| formula | space group | functional | θD^el [K] | expt. |
|---|---|---|---|---|
| Ag3AuHg4S4 | P-1 | MACE-MPA-0 (machine-learned potential) | 90.64 | - |
| ordered NaTa0.5Nb0.5O3 | R3, no. 146 | MACE-MPA-0 (machine-learned potential) | 460.8 | - |
| silicon carbide | P42/mnm, no. 136 | N12 | 1044 | SiC (3C, F-43m): Debye temperature = 1200 K (300 K) |
| Al2Si2SO5 | Cm, no. 8 | DFT-HSE06 | 749.8 | - |
| Al3Ir2La2 | C2/m, no. 12 | DFT-r2SCAN | 270.6 | - |
| ordered In0.8Al0.2P0.6As0.4 | Imm2, no. 44 | MACE-MPA-0 (machine-learned potential) | 276.0 | - |
| ordered NaCdAs0.5P0.5 | P-4m2, no. 115 | PET-MAD-S 1.6 (machine-learned potential) | 289.7 | - |
| GaAlNiY | Cmc21, no. 36 | MACE-MPA-0 (machine-learned potential) | 363.8 | - |
| ordered Mg0.25Cd0.75S | P-43m, no. 215 | DFT-HSE06 | 248.7 | - |
| Sn5CGe4 | I-4, no. 82 | PET-MAD-S 1.6 (machine-learned potential) | 263.9 | - |
| ordered InGaS1.5Se1.5 | C2, no. 5 | DFT-PBEsol | 235.2 | - |
| GaFrP | Immm, no. 71 | DFT-PBEsol | 159.8 | - |
| Co2Mn5 | C2/c, no. 15 | DFT-PBEsol | 657.5 | - |
| IrHf2 | I4/mmm, no. 139 | DFT-PBEsol | 242.9 | - |
| BaPdSe2 | Cmcm | optPBE-vdW | 184.0 | - |
| Co4HgCu3S8 | R-3m, no. 166 | PET-OMat-S (machine-learned potential) | 307.5 | - |